Simulation summary

Q: What does r2SCAN meta-GGA give for In$_3$Se$_2$S$_2$ (No. 12)?
A: The mean distance from the In site to its first shell of neighbours is 2.931 Å.

Q: What does rev-vdW-DF2 give for ScIn3Se4Te2 (Cm)?
A: The mean distance from the In site to its first shell of neighbours is 2.956 Å.

Task: estimate the r2SCAN+rVV10 result for In$_3$AlN$_3$As (No. 6).
Answer: mean distance from the In site to its first shell of neighbours 2.184 Å